Relaxed structures from a DFT study of Fe on Si's site near the interface of pseudomorphic Si0.75Ge0.25 on Si(001)

They can include metastable forms and reference structures, such as a clean host or a free molecule. Learned potentials proposed many of the starting structures, and made any amorphous part.

A periodic cell (FeGe30Si209, charge +2, net moment 2 μB), relaxed in HSE06:
240
Lattice="12.174 0 0 0 12.174 0 0 0 32.9198" pbc="T T T"
Si 7.915 0.596 0.676
Si 11.564 1.853 0.682
Si 3.039 3.029 0.704
Si 6.68 4.285 0.681
Ge 10.345 5.471 0.706
Si 1.831 6.68 0.7
Si 5.469 7.923 0.699
Ge 9.121 9.131 0.704
Ge 0.632 10.304 0.68
Si 4.27 11.562 0.707
Si 6.105 6.108 2.047
Ge 0.012 0.024 2.076
Si 3.659 1.213 2.071
Ge 7.309 2.442 2.074
Si 10.969 3.63 2.098
Si 2.405 4.847 2.053
Si 9.75 7.307 2.111
Si 1.23 8.475 2.099
Si 4.854 9.736 2.078
Si 8.467 10.978 2.077
Ge 4.251 5.491 3.43
Si 7.913 6.705 3.427
Si 6.668 10.349 3.449
Si 1.866 0.604 3.454
Si 5.471 1.791 3.451
Si 9.166 3.022 3.467
Si 0.605 4.269 3.45
Si 11.583 7.886 3.466
Si 3.04 9.129 3.455
Ge 10.306 11.563 3.482
Ge 8.532 4.873 4.843
Si 0.005 6.072 4.846
Si 3.608 7.315 4.832
Si 7.292 8.514 4.777
Si 10.97 9.704 4.813
Si 2.464 10.968 4.811
Si 6.088 12.172 4.829
Si 9.72 1.238 4.885
Ge 1.209 2.427 4.858
Ge 4.868 3.62 4.87
Si 7.889 0.633 6.211
Si 10.386 5.456 6.241
Si 1.822 6.676 6.216
Ge 5.481 7.876 6.194
Ge 9.134 9.075 6.191
Ge 0.616 10.362 6.208
Si 4.26 11.61 6.184
Si 11.537 1.814 6.26
Si 3.03 3.039 6.275
Si 6.712 4.242 6.254
Si 12.166 0.016 7.635
Si 3.653 1.213 7.608
Si 7.308 2.429 7.61
Si 10.959 3.641 7.623
Si 2.426 4.87 7.611
Si 6.081 6.044 7.613
Si 9.721 7.242 7.603
Si 1.202 8.495 7.569
Ge 4.88 9.784 7.585
Ge 8.542 10.971 7.608
Si 1.833 0.61 8.973
Si 5.48 1.836 8.96
Si 9.135 3.014 8.983
Si 0.613 4.258 8.987
Si 4.261 5.435 8.972
Si 7.906 6.639 8.963
Ge 11.549 7.916 8.992
Ge 3.001 9.15 8.982
Si 6.707 10.355 8.991
Si 10.377 11.567 9.028
Si 1.241 2.434 10.329
Si 8.504 4.834 10.33
Ge 6.116 0.022 10.377
Si 9.732 1.209 10.37
Si 4.87 3.628 10.351
Si 0.014 6.069 10.362
Ge 3.652 7.269 10.377
Ge 7.323 8.5 10.359
Si 10.949 9.752 10.416
Si 2.37 10.98 10.376
Ge 11.602 1.788 11.746
Si 3.05 3.016 11.714
Si 6.697 4.231 11.715
Ge 10.321 5.506 11.738
Si 7.952 0.627 11.79
Si 1.803 6.68 11.764
Si 5.482 7.884 11.771
Si 9.127 9.158 11.786
Si 0.607 10.329 11.776
Ge 4.221 11.571 11.764
Si 3.607 1.24 13.149
Si 7.341 2.466 13.125
Si 2.458 4.842 13.05
Si 6.105 6.051 13.073
Si 9.667 7.327 13.14
Si 1.228 8.503 13.13
Ge 10.991 3.664 13.174
Ge 4.875 9.704 13.191
Si 8.525 10.973 13.158
Si 0.012 12.124 13.167
Si 1.837 0.548 14.521
Ge 5.468 1.887 14.514
Si 9.114 3.086 14.545
Si 0.711 4.264 14.535
Fe 4.252 5.485 14.525
Si 7.856 6.7 14.545
Ge 11.534 7.935 14.52
Si 10.353 11.555 14.523
Si 3.028 9.047 14.556
Si 6.722 10.382 14.554
Si 6.075 0.012 15.934
Ge 9.721 1.225 15.914
Ge 1.242 2.4 15.924
Si 8.512 4.896 15.913
Ge 0.029 6.071 15.935
Si 7.301 8.544 15.912
Si 10.941 9.771 15.93
Si 2.439 10.909 15.911
Si 4.875 3.693 16.019
Si 3.671 7.284 16.015
Si 7.879 0.609 17.31
Si 11.559 1.833 17.321
Si 3.053 3.054 17.341
Si 6.723 4.299 17.32
Si 10.328 5.47 17.302
Si 5.508 7.938 17.314
Si 9.127 9.135 17.285
Si 0.606 10.353 17.282
Si 4.25 11.56 17.276
Si 1.845 6.701 17.355
Si 0.001 0.001 18.658
Si 3.662 1.204 18.669
Si 7.302 2.44 18.669
Si 10.948 3.658 18.668
Si 2.436 4.873 18.7
Si 6.097 6.112 18.681
Si 9.74 7.312 18.651
Si 1.212 8.548 18.674
Si 4.87 9.761 18.669
Si 8.511 10.955 18.656
Si 1.823 0.614 20.02
Si 5.48 1.833 20.027
Si 9.13 3.049 20.029
Si 0.597 4.268 20.035
Si 4.271 5.49 20.036
Si 7.927 6.711 20.032
Si 11.56 7.92 20.02
Si 3.046 9.144 20.024
Si 6.698 10.357 20.029
Si 10.345 11.567 20.011
Si 6.09 0.009 21.387
Si 9.738 1.216 21.379
Si 1.213 2.439 21.383
Si 4.871 3.659 21.388
Si 8.523 4.877 21.385
Si 12.169 6.1 21.386
Si 3.652 7.318 21.386
Si 7.304 8.533 21.389
Si 10.95 9.748 21.38
Si 2.435 10.968 21.385
Si 7.918 0.613 22.744
Si 11.563 1.829 22.741
Si 3.041 3.052 22.739
Si 6.699 4.267 22.744
Si 10.348 5.485 22.745
Si 1.825 6.706 22.74
Si 5.479 7.922 22.743
Si 9.131 9.14 22.746
Si 0.605 10.355 22.737
Si 4.263 11.576 22.742
Si 12.17 0.006 24.1
Si 3.649 1.228 24.099
Si 7.306 2.441 24.1
Si 10.955 3.658 24.099
Si 2.431 4.879 24.097
Si 6.085 6.094 24.1
Si 9.736 7.312 24.101
Si 1.213 8.532 24.099
Si 4.869 9.749 24.099
Si 8.521 10.964 24.106
Si 1.825 0.616 25.456
Si 5.479 1.831 25.455
Si 9.132 3.047 25.459
Si 0.609 4.267 25.456
Si 4.26 5.484 25.454
Si 7.913 6.7 25.458
Si 11.564 7.919 25.458
Si 3.042 9.139 25.454
Si 6.694 10.353 25.459
Si 10.348 11.572 25.462
Si 6.082 0.006 26.816
Si 9.737 1.225 26.821
Si 1.216 2.444 26.816
Si 4.867 3.658 26.811
Si 8.517 4.872 26.816
Si 12.17 6.093 26.816
Si 3.648 7.312 26.809
Si 7.303 8.526 26.815
Si 10.954 9.745 26.818
Si 2.433 10.965 26.813
Si 7.909 0.612 28.173
Si 11.567 1.834 28.176
Si 3.046 3.048 28.171
Si 6.692 4.261 28.173
Si 10.345 5.477 28.172
Si 1.827 6.701 28.169
Si 5.478 7.913 28.166
Si 9.129 9.135 28.174
Si 0.611 10.353 28.171
Si 4.258 11.57 28.174
Si 0.004 0.006 29.529
Si 3.65 1.226 29.533
Si 7.296 2.436 29.533
Si 10.954 3.658 29.538
Si 2.435 4.877 29.527
Si 6.076 6.087 29.527
Si 9.731 7.305 29.526
Si 1.22 8.528 29.528
Si 4.869 9.739 29.521
Si 8.518 10.963 29.532
Si 1.829 0.61 30.891
Si 5.474 1.828 30.899
Si 9.124 3.04 30.889
Si 0.618 4.265 30.887
Si 4.256 5.48 30.895
Si 7.902 6.696 30.879
Si 11.565 7.907 30.873
Si 3.055 9.124 30.885
Si 6.69 10.35 30.884
Si 10.351 11.574 30.881
Si 1.219 2.44 32.249
Si 8.492 4.867 32.232
Si 0.018 6.098 32.24
Si 7.271 8.516 32.236
Si 10.951 9.737 32.213
Si 2.474 10.961 32.233
Si 9.741 1.22 32.253
Si 4.854 3.655 32.259
Si 3.648 7.304 32.261
Si 6.083 12.172 32.252

A periodic cell (FeGe60Si419, charge +1, net moment 3 μB), relaxed in HSE06:
480
Lattice="12.174 12.174 0 -12.174 12.174 0 0 0 32.9198" pbc="T T T"
Si -0.611 1.855 0.688
Ge -1.831 5.475 0.71
Si 1.829 6.684 0.705
Si -6.706 7.926 0.702
Si 5.469 7.927 0.702
Ge -3.054 9.135 0.709
Ge 9.121 9.135 0.709
Ge 0.631 10.308 0.685
Si -7.905 11.564 0.711
Si 4.271 11.566 0.711
Si -4.26 12.772 0.681
Si 7.914 12.774 0.682
Si -0.609 14.029 0.687
Si -9.137 15.204 0.707
Si 3.038 15.205 0.707
Si -5.495 16.461 0.684
Si 6.679 16.463 0.685
Ge -1.83 17.647 0.71
Si 1.83 18.856 0.705
Ge 0.63 22.48 0.686
Si -6.069 6.11 2.05
Si 6.107 6.11 2.048
Ge 0.013 0.025 2.081
Si -1.206 3.633 2.1
Si 2.405 4.849 2.055
Si -2.424 7.31 2.116
Si 1.231 8.478 2.103
Si -7.319 9.737 2.082
Si 4.857 9.74 2.082
Si -3.705 10.979 2.081
Si 8.47 10.98 2.081
Ge 0.015 12.199 2.081
Si -8.515 13.388 2.074
Si 3.662 13.39 2.075
Ge -4.863 14.617 2.077
Ge 7.31 14.619 2.077
Si -1.203 15.806 2.101
Si 2.407 17.023 2.056
Si -2.421 19.482 2.114
Si 1.232 20.65 2.103
Ge 4.249 5.496 3.431
Si -4.264 6.711 3.432
Ge 4.249 17.67 3.436
Si -4.261 18.884 3.43
Si -3.01 3.03 3.472
Si 0.602 4.275 3.454
Si -0.593 7.894 3.471
Si -9.134 9.133 3.461
Si 3.04 9.138 3.46
Si -5.506 10.351 3.454
Si 6.669 10.355 3.455
Ge -1.869 11.568 3.489
Ge 10.305 11.569 3.491
Si -10.309 12.782 3.461
Si 1.867 12.785 3.46
Si -6.704 13.967 3.455
Si 5.47 13.972 3.457
Si -3.008 15.201 3.471
Si 0.605 16.448 3.456
Si -0.591 20.064 3.471
Ge -3.644 4.879 4.849
Si 0.002 6.077 4.849
Si 3.61 7.32 4.832
Si -4.882 8.516 4.783
Si 7.296 8.518 4.78
Si -1.202 9.709 4.821
Si -9.708 10.971 4.816
Si 2.468 10.977 4.817
Si -6.085 12.173 4.832
Si 6.09 12.18 4.833
Ge -3.637 17.052 4.846
Si 3.61 19.492 4.839
Si -1.2 21.88 4.819
Ge 1.208 2.432 4.862
Si -2.45 13.417 4.889
Si 9.72 13.419 4.888
Ge 1.214 14.608 4.865
Ge -7.304 15.797 4.868
Ge 4.869 15.8 4.876
Si 0.008 18.25 4.852
Si -1.792 5.464 6.246
Si 1.82 6.683 6.214
Ge -6.694 7.881 6.204
Ge 5.48 7.885 6.194
Ge -3.042 9.08 6.196
Ge 0.617 10.374 6.213
Si -7.912 11.61 6.19
Si 4.261 11.623 6.192
Si -4.284 12.81 6.213
Si 7.887 12.82 6.218
Si -1.787 17.635 6.247
Si 1.823 18.854 6.225
Ge -3.038 21.254 6.195
Ge 0.619 22.536 6.215
Si -0.642 1.823 6.266
Si 3.03 3.046 6.276
Si -0.636 13.996 6.266
Si 3.031 15.223 6.287
Si -5.463 16.422 6.253
Si 6.708 16.426 6.265
Si -0.006 0.021 7.634
Si -1.22 3.649 7.63
Si 2.427 4.877 7.608
Si -2.458 7.246 7.61
Si 1.203 8.501 7.567
Ge -7.293 9.786 7.597
Ge 4.885 9.793 7.584
Ge -3.632 10.975 7.612
Ge 8.545 10.98 7.604
Si 0 12.203 7.644
Si -8.52 13.392 7.605
Si 3.658 13.399 7.62
Si -4.864 14.608 7.606
Si 7.303 14.613 7.622
Si -1.207 15.822 7.631
Si 2.43 17.051 7.626
Si -6.092 18.224 7.609
Si 6.08 18.224 7.628
Si -2.447 19.421 7.609
Si 1.209 20.67 7.581
Si 0.612 4.266 8.985
Si 4.261 5.442 8.968
Si -4.269 6.647 8.977
Ge -0.626 7.925 8.989
Ge 3.002 9.156 8.978
Si -5.462 10.354 9.001
Si 6.712 10.366 8.988
Si -1.796 11.575 9.028
Si 10.377 11.575 9.027
Si -10.342 12.791 8.972
Si 1.835 12.804 8.991
Si -6.694 14.016 8.957
Si 5.477 14.028 8.983
Si -3.039 15.192 8.98
Si 9.127 15.204 8.997
Si 0.614 16.438 9.003
Si 4.262 17.616 8.994
Si -4.268 18.819 8.959
Ge -0.62 20.087 9.003
Ge 3.006 21.317 9.003
Si 1.241 2.441 10.326
Ge 7.327 8.509 10.349
Si -7.305 15.808 10.345
Si -3.672 17.012 10.323
Si -3.686 4.842 10.355
Si 0.014 6.078 10.357
Ge 3.657 7.276 10.372
Ge -4.859 8.503 10.379
Si -1.219 9.761 10.416
Si -9.802 10.988 10.375
Si 2.376 10.985 10.374
Ge -6.057 12.203 10.375
Ge 6.12 12.2 10.381
Si -2.442 13.386 10.37
Si 9.733 13.388 10.369
Si 1.257 14.626 10.361
Si 4.869 15.817 10.386
Si 0.025 18.248 10.386
Ge 3.658 19.441 10.412
Si -1.224 21.933 10.413
Ge -0.575 1.797 11.746
Ge -1.848 5.515 11.736
Ge -0.58 13.966 11.748
Si -9.129 15.203 11.71
Si -5.476 16.408 11.704
Ge -1.861 17.676 11.735
Si 1.802 6.69 11.753
Si -6.675 7.874 11.8
Si 5.494 7.888 11.759
Si -3.038 9.165 11.783
Si 9.129 9.158 11.782
Si 0.613 10.336 11.775
Ge -7.954 11.583 11.764
Ge 4.221 11.571 11.767
Si -4.227 12.806 11.791
Si 7.956 12.803 11.792
Si 3.047 15.225 11.764
Si 6.691 16.433 11.757
Si 1.806 18.842 11.798
Si 0.604 22.513 11.772
Si 2.46 4.86 13.043
Si -2.478 7.343 13.144
Si 1.244 8.51 13.129
Si -8.575 13.426 13.146
Si -4.854 14.642 13.125
Si 7.339 14.634 13.128
Si -6.08 18.223 13.056
Si -2.509 19.499 13.139
Si 1.226 20.692 13.125
Ge -1.182 3.672 13.175
Ge -7.303 9.715 13.187
Ge 4.886 9.699 13.188
Si -3.648 10.977 13.157
Si 8.529 10.971 13.157
Si 0.015 12.127 13.167
Si 3.618 13.41 13.152
Ge -1.218 15.829 13.179
Si 2.449 17.034 13.154
Si 6.096 18.238 13.163
Si 0.009 24.306 13.165
Si -3.061 3.088 14.545
Si 0.712 4.279 14.532
Fe 4.264 5.479 14.517
Si -4.272 6.717 14.532
Ge -0.619 7.947 14.515
Si -1.821 11.556 14.522
Si 10.352 11.555 14.522
Si -10.349 12.747 14.521
Si 1.841 12.718 14.522
Ge 5.488 14.007 14.53
Ge -6.725 14.078 14.518
Si -3.085 15.249 14.542
Si 0.652 16.418 14.527
Si 4.264 17.652 14.531
Si -4.322 18.858 14.535
Ge -0.64 20.108 14.515
Si 3.044 9.033 14.555
Si -5.456 10.388 14.553
Si 6.733 10.356 14.556
Si 3.007 21.276 14.557
Ge 1.238 2.419 15.923
Si -3.66 4.901 15.912
Ge 0.029 6.078 15.935
Si -4.868 8.545 15.907
Si 7.303 8.52 15.908
Si -1.229 9.773 15.929
Si -9.748 10.942 15.905
Si 2.446 10.899 15.909
Si -6.106 12.195 15.931
Si 6.088 12.151 15.928
Ge -2.457 13.396 15.914
Ge 9.719 13.399 15.914
Ge 1.238 14.571 15.924
Si 4.875 15.856 15.925
Si -3.671 17.06 15.912
Ge 0.018 18.237 15.933
Si 3.655 19.468 15.909
Si -1.235 21.942 15.927
Si 3.666 7.261 16.023
Si -7.313 15.884 16.038
Si -0.617 1.834 17.32
Si -1.845 5.468 17.299
Si -6.694 7.924 17.266
Si 5.505 7.926 17.315
Si -3.048 9.136 17.282
Si 9.124 9.126 17.282
Si 0.609 10.35 17.281
Si 4.256 11.547 17.276
Si -7.931 11.564 17.275
Si -4.299 12.78 17.309
Si 7.88 12.771 17.31
Si -0.617 14 17.319
Si 3.08 15.224 17.304
Si -5.454 16.463 17.329
Si 6.699 16.452 17.282
Si -1.854 17.639 17.299
Si 1.863 18.875 17.311
Si 0.603 22.53 17.28
Si 3.048 3.049 17.352
Si 1.839 6.697 17.363
Si -6.087 6.101 18.642
Si -2.436 7.31 18.646
Si -7.308 9.741 18.64
Si 3.662 13.382 18.646
Si 7.297 14.618 18.647
Si -2.436 19.479 18.65
Si 1.221 20.705 18.646
Si -1.228 3.656 18.668
Si 2.432 4.868 18.707
Si 6.097 6.104 18.686
Si 1.21 8.544 18.677
Si 4.869 9.749 18.669
Si 8.513 10.947 18.654
Si -3.664 10.952 18.654
Si 0.002 12.17 18.657
Si 12.172 12.173 18.657
Si -8.516 13.374 18.673
Si -4.871 14.609 18.674
Si -1.228 15.827 18.664
Si 2.445 17.041 18.663
Si 0.592 4.262 20.039
Si 4.269 5.484 20.04
Si -4.263 6.703 20.008
Si -0.619 7.916 20.02
Si -9.131 9.139 20.009
Si 3.044 9.139 20.027
Si -5.487 10.346 20.012
Si 6.697 10.35 20.028
Si -1.831 11.562 20.011
Si 10.343 11.561 20.011
Si -10.355 12.782 20.023
Si 1.831 12.785 20.009
Si -6.696 14.001 20.029
Si 5.479 14 20.014
Si -3.043 15.216 20.03
Si 9.12 15.215 20.018
Si 0.608 16.439 20.012
Si 4.269 17.658 20.015
Si -4.248 18.88 20.034
Si -0.605 20.088 20.006
Si 1.212 2.432 21.384
Si -3.658 4.874 21.37
Si -0.008 6.095 21.386
Si 3.65 7.312 21.388
Si -4.874 8.523 21.374
Si 7.305 8.527 21.389
Si -1.226 9.742 21.379
Si -9.739 10.957 21.378
Si 2.436 10.967 21.381
Si -6.085 12.17 21.38
Si 6.09 12.18 21.38
Si -2.434 13.385 21.379
Si 9.735 13.388 21.373
Si 1.217 14.611 21.369
Si -7.303 15.826 21.39
Si 4.87 15.828 21.372
Si -3.65 17.045 21.384
Si 0.002 18.265 21.372
Si 3.652 19.484 21.37
Si -1.219 21.911 21.371
Si -0.616 1.823 22.738
Si 3.038 3.046 22.741
Si -1.835 5.48 22.737
Si 1.821 6.701 22.741
Si -6.699 7.915 22.733
Si 5.478 7.917 22.744
Si -3.051 9.132 22.738
Si 9.134 9.134 22.741
Si 0.605 10.352 22.734
Si -7.915 11.568 22.737
Si 4.263 11.572 22.738
Si -4.26 12.779 22.739
Si 7.915 12.783 22.74
Si -0.606 14 22.733
Si 3.042 15.222 22.73
Si -5.475 16.435 22.744
Si 6.694 16.436 22.734
Si -1.821 17.654 22.737
Si 1.827 18.874 22.731
Si 0.605 22.521 22.734
Si -1.222 3.653 24.094
Si 2.43 4.873 24.097
Si -6.09 6.088 24.092
Si 6.086 6.088 24.099
Si -2.44 7.306 24.096
Si 1.213 8.528 24.097
Si -7.306 9.741 24.093
Si 4.869 9.745 24.098
Si -3.654 10.956 24.101
Si 8.523 10.959 24.1
Si -0.001 12.176 24.096
Si 12.171 12.173 24.096
Si -8.524 13.393 24.096
Si 3.651 13.398 24.093
Si -4.868 14.606 24.097
Si 7.305 14.611 24.094
Si -1.215 15.826 24.094
Si 2.433 17.047 24.09
Si -2.433 19.478 24.096
Si 1.216 20.697 24.093
Si 4.259 17.653 25.45
Si -3.046 3.043 25.455
Si 0.604 4.264 25.454
Si 4.259 5.479 25.454
Si -4.265 6.695 25.454
Si -0.613 7.915 25.455
Si -9.132 9.133 25.451
Si 3.042 9.136 25.453
Si -5.482 10.348 25.456
Si 6.696 10.349 25.456
Si -1.826 11.567 25.457
Si 10.348 11.567 25.46
Si -10.351 12.785 25.453
Si 1.826 12.787 25.452
Si -6.697 14 25.453
Si 5.478 14.002 25.451
Si -3.042 15.216 25.454
Si 0.61 16.437 25.452
Si -4.259 18.869 25.455
Si -0.609 20.088 25.455
Si 1.215 2.438 26.813
Si -3.657 4.868 26.813
Si -0.004 6.089 26.814
Si 3.65 7.307 26.808
Si -4.87 8.521 26.812
Si 7.306 8.521 26.812
Si -1.218 9.741 26.815
Si -9.74 10.96 26.81
Si 2.435 10.962 26.811
Si -6.091 12.174 26.813
Si 6.084 12.176 26.812
Si -2.435 13.393 26.818
Si 9.739 13.394 26.818
Si 1.218 14.613 26.813
Si -7.306 15.826 26.811
Si 4.868 15.827 26.809
Si -3.654 17.04 26.813
Si -0.001 18.261 26.814
Si 3.65 19.48 26.806
Si -1.217 21.913 26.815
Si -0.608 1.831 28.176
Si 3.044 3.046 28.171
Si -1.831 5.476 28.171
Si 1.826 6.7 28.169
Si -6.698 7.91 28.165
Si 5.478 7.91 28.165
Si -3.046 9.133 28.172
Si 9.13 9.132 28.173
Si 0.611 10.351 28.17
Si -7.917 11.567 28.173
Si 4.259 11.568 28.173
Si -4.266 12.783 28.171
Si 7.909 12.784 28.172
Si -0.606 14.004 28.175
Si 3.046 15.22 28.17
Si -5.482 16.431 28.172
Si 6.691 16.432 28.172
Si -1.829 17.648 28.171
Si 1.827 18.873 28.169
Si 0.611 22.523 28.17
Si 0.005 0.002 29.528
Si -1.219 3.655 29.538
Si 2.436 4.874 29.527
Si 6.078 6.084 29.527
Si -2.442 7.302 29.525
Si 1.221 8.526 29.529
Si -7.303 9.735 29.521
Si 4.872 9.736 29.521
Si -3.655 10.96 29.532
Si 8.52 10.96 29.532
Si 0.005 12.176 29.528
Si -8.523 13.396 29.533
Si 3.653 13.396 29.533
Si -4.877 14.605 29.533
Si 7.298 14.607 29.533
Si -1.218 15.827 29.538
Si 2.437 17.048 29.527
Si 6.077 18.258 29.527
Si -2.441 19.474 29.525
Si 1.221 20.699 29.528
Si 0.616 4.266 30.89
Si 4.255 5.48 30.897
Si -4.273 6.697 30.881
Si -0.611 7.908 30.875
Si -9.121 9.125 30.887
Si 3.055 9.125 30.887
Si -5.485 10.349 30.886
Si 6.691 10.35 30.886
Si -1.823 11.574 30.883
Si 10.351 11.574 30.884
Si -10.347 12.784 30.893
Si 1.829 12.784 30.892
Si -6.701 14.001 30.9
Si 5.474 14.002 30.901
Si -3.05 15.213 30.89
Si 9.123 15.214 30.891
Si 0.617 16.439 30.889
Si 4.255 17.654 30.896
Si -4.272 18.87 30.881
Si -0.61 20.081 30.875
Si -3.681 4.867 32.234
Si 0.019 6.099 32.242
Si -4.901 8.515 32.238
Si 7.274 8.515 32.238
Si -1.221 9.735 32.215
Si -9.7 10.96 32.236
Si 2.476 10.961 32.236
Si -3.68 17.04 32.233
Si 0.02 18.271 32.241
Si -1.221 21.909 32.215
Si 1.219 2.438 32.251
Si 3.65 7.304 32.264
Si -6.089 12.171 32.255
Si 6.086 12.171 32.255
Si -2.431 13.392 32.255
Si 9.742 13.393 32.255
Si 1.221 14.612 32.251
Si -7.319 15.828 32.261
Si 4.856 15.828 32.261
Si 3.649 19.478 32.263
